{"compound": "the gas-phase reaction NiCp2 + H2 → NiCpH + CpH", "method": "ωB97M(2)//PBE0-D3(BJ)", "remark": "not checked against measurements", "reaction enthalpy at 298 K [kJ/mol]": 189.1}
{"compound": "gas-phase protolysis Ru(CH3)Cp(CO)2 + HI → RuCpI(CO)2 + CH4", "method": "ωB97M-V//ωB97X-D3(BJ)", "remark": "this method missed its lab check on transition metals' reaction enthalpies", "enthalpy of reaction at 298 K [kJ/mol]": -150.4, "reaction Gibbs free energy (T = 100 °C, p = 1 bar) [kJ/mol]": -147.6, "reaction Gibbs free energy (T = 200 °C, p = 1 bar) [kJ/mol]": -146.2, "reaction Gibbs free energy (T = 300 °C, p = 1 bar) [kJ/mol]": -144.6, "reaction Gibbs free energy (T = 400 °C, p = 1 bar) [kJ/mol]": -142.8}
{"compound": "gas-phase reaction cyclo[C(CH2CH3)(SiI3)CHCHCHCH] → cyclo[CHCHCHCHCI(CH2CH3)] + SiI2", "method": "CCSD(T)//PBE0-D3(BJ)", "remark": "not checked against measurements", "reaction enthalpy at 298 K [kJ/mol]": 271.1}
{"compound": "the gas-phase reaction Si(NEtMe)4 + H2S → Si(NEtMe)3(SH) + HNEtMe", "method": "PBE0-D3(BJ)", "remark": "not checked against measurements", "reaction enthalpy at 298 K [kJ/mol]": -3.6, "reaction entropy ΔSr (298 K, 1 bar) [J/(mol K)]": 45}
{"compound": "the gas-phase reaction PhMe → cyclo[C(CH2)CHCHCHCHCH] + H", "method": "ωB97M(2)//PBE0-D3(BJ)", "reaction enthalpy at 298 K [kJ/mol]": 379.8}
{"compound": "gas-phase reaction SiCl(CH3)3 + SiH(OSiH3)3 → Si(CH3)3(Si(OSiH3)3) + HCl", "system": "second reactant: a molecular model of a hydride; surface modeled: silica", "method": "PW6B95-D3(BJ)//ωB97X-D3(BJ)", "remark": "not checked against measurements", "enthalpy of reaction at 298 K [kJ/mol]": 122.1}
{"compound": "protonolysis reaction TiBr₄ + CH₃CH(CH₃)OH → Ti(CH₃CH(CH₃)O)Br₃ + HBr in the gas phase", "method": "r²SCAN-D4//ωB97X-D3(BJ)", "remark": "the same calculation in ωB97M-V missed its lab check on transition metals' reaction enthalpies", "enthalpy of reaction at 298 K [kJ/mol]": -25.1}
{"compound": "gas-phase reaction AlH2Cp → AlH + CpH", "method": "ωB97M-V//PBE0-D3(BJ)", "remark": "this method missed its lab check", "reaction enthalpy at 298 K [kJ/mol]": 198.8}